A neutral Te vacancy (next to 3 Cd and 1 Hg) in CdHgSTe in R3m (32-atom cell) was studied in r2SCAN0, where its calculated widest band gap in the vicinity of the Fermi level equals 1.214 eV and its calculated E_LUMO − E_HOMO equals 1.214 eV.
Within PBEsol, Y2Au3Si in Pmm2, No. 25 is found to have a calculated bandgap of 0.00 eV.
CuBSe2 (010) in Pna2_1, No. 33 (7.3 Å slab) was studied in HSE06, where its IP equals 5.82 eV.
Within PBEsol, LaCd3 in P63/mmc is found to have a DOS near E_F (about ±0.4 eV) of 0.714 states/eV per atom.
A (11-20) slab of La2PtPd (thickness ≈ 8 Å, indexed as {110} in the underlying cubic cell, Y substituted for the outermost La) was studied in PBEsol, where its calculated bandgap equals 0.00 eV.
Within r2SCAN+rVV10, the neutral point defect Mg(Pd) (next to 8 Pd and 4 Sc) in MgScPd6 in P4/mmm, No. 123 (32-atom simulation cell, with respect to the elemental phases) is found to have a formation enthalpy of -0.39 eV.
V2MoAu (100) in P4/nmm, No. 129 (9.2 Å slab) was studied in r2SCAN, where its E_surf equals 2.50 J m-2.
Within SCAN+rVV10, the point defect Bi(Ba) in K2NiF4-type Ba2ZrO4 (1-in-10 replacement) is found to have a net spin magnetic moment per cell of 1 μ_B and a largest local spin magnetic moment μ_spin of 0.319 μ_B.
CuPS in Pnma, No. 62 was studied in r2SCAN, where its unit-cell parameter a equals 11.08 Å, its b equals 3.548 Å and its c-axis length equals 5.281 Å.
The point defect As(Se) (site 3 of 4) in W3MoS2Se4Te2 in P3m1, No. 156 (1-in-12 replacement) was studied in rev-vdW-DF2 (remark: doubtful), where its net spin magnetic moment per cell equals 0.321 μ_B and its largest local spin magnetic moment μ_spin equals 0.036 μ_B.
SiGe3C4 in Amm2, No. 38 was studied in r2SCAN, where its volume equals 12.1 Å3/atom.
The (100) surface of SrPt2GaAl in I-4m2 (4.2 Å film) was studied in WC, where its WF equals 3.05 eV.